Calculated properties

* K2ScTlI6 (R3): r2SCAN+D3(BJ)-ATM direction-averaged hole mass mh (harmonic mean) 1.251 mₑ
* K2GaO2F (P-3m1): HSE06 (remark: doubtful) direction-averaged hole mass mh (harmonic mean) 1.896 mₑ
* Zn3Se2Te (#44): GLLB-SC direction-averaged hole mass mh (harmonic mean) 0.254 mₑ
* BiSrKBr6 (#149): PBEsol (remark: doubtful) direction-averaged hole mass mh (harmonic mean) 3.818 mₑ
* AlKH2 (#63): PBEsol (remark: doubtful) direction-averaged hole mass mh (harmonic mean) 0.327 mₑ
* InSiTe3 (#12): rVV10 (remark: doubtful) direction-averaged hole mass mh (harmonic mean) 0.400 mₑ
* AlAuS2 (#84): MN15-L direction-averaged hole mass mh (harmonic mean) 0.910 mₑ
* Cd3MgSeS3 (#160): PBEsol direction-averaged hole mass mh (harmonic mean) 0.366 mₑ, frequency of the highest optical mode at Γ in the computed cell 328.4 cm⁻¹, excess enthalpy over a mechanical mixture of P-43m MgCd3S4 and P-43m MgCd3Se4 4.609 meV/atom, G_Hill 16.87 GPa, polycrystalline Young's modulus (Hill) 46.10 GPa, ν_VRH 0.367
* SnBe2SiAs4 (#82): r2SCAN+rVV10 direction-averaged hole mass mh (harmonic mean) 0.203 mₑ
* aluminum niobate (#109): mBJ direction-averaged hole mass mh (harmonic mean) 1.998 mₑ
* RuYKH6 (#216): revTPSS (remark: doubtful) direction-averaged hole mass mh (harmonic mean) 5.813 mₑ
* BeRbK3As2 (#160): r2SCAN (remark: doubtful) direction-averaged hole mass mh (harmonic mean) 2.559 mₑ
* Al2OsTi (#216): PBEsol direction-averaged hole mass mh (harmonic mean) 0.557 mₑ
* Sn2HfS4Se2 (#164): rVV10 direction-averaged hole mass mh (harmonic mean) 0.421 mₑ, G_Hill 20.70 GPa, polycrystalline Young's modulus (Hill) 52.14 GPa, elastic stiffness coefficient c11 115.5 GPa, elastic stiffness coefficient c12 29.26 GPa
* Sc2CuLiS4 (#121): LDA (remark: doubtful) direction-averaged hole mass mh (harmonic mean) 1.892 mₑ
* Al2B3P4Sb (R3m): PBEsol direction-averaged hole mass mh (harmonic mean) 0.346 mₑ
* Ba3STe2 (#164): GLLB-SC direction-averaged hole mass mh (harmonic mean) 0.553 mₑ
* Y4Se5S (P-1): PBEsol direction-averaged hole mass mh (harmonic mean) 0.398 mₑ, G_Hill 29.06 GPa, polycrystalline Young's modulus (Hill) 72.67 GPa, frequency of the highest optical mode at Γ in the computed cell 260.9 cm⁻¹, excess enthalpy over a mechanical mixture of C2/c Y2Se3 and C2/c Y2S3 8.286 meV/atom, ν_VRH 0.250
* Sb3O4I (#123): r2SCAN direction-averaged hole mass mh (harmonic mean) 0.618 mₑ
* Sn3S4Se2 (P3m1): rVV10 direction-averaged hole mass mh (harmonic mean) 0.790 mₑ, G_Hill 19.28 GPa, polycrystalline Young's modulus (Hill) 49.04 GPa, elastic stiffness coefficient c11 106.2 GPa, elastic stiffness coefficient c12 31.60 GPa
* ordered Ba0.5Ca0.5As (#187): r2SCAN (remark: doubtful: the gap is so narrow that the bands may be inverted) direction-averaged hole mass mh (harmonic mean) 0.685 mₑ
* ScZnCuSe3 (#8): LDA (remark: doubtful) direction-averaged hole mass mh (harmonic mean) 0.789 mₑ
* zinc silicon nitride (#160): vdW-DF-cx direction-averaged hole mass mh (harmonic mean) 0.573 mₑ
* Mg3HgO4 (Imm2): AM05 direction-averaged hole mass mh (harmonic mean) 1.996 mₑ